formula & case & functional & remark & electron energy at the peak of the ionization cross section [eV] \\
\hline
gaseous GeMe3(CH2Ph) & name: (benzyl)trimethylgermane & binary-encounter-Bethe (BEB) theory on G0W0 levels//ωB97X-D3(BJ) & not checked against measurements & 69 \\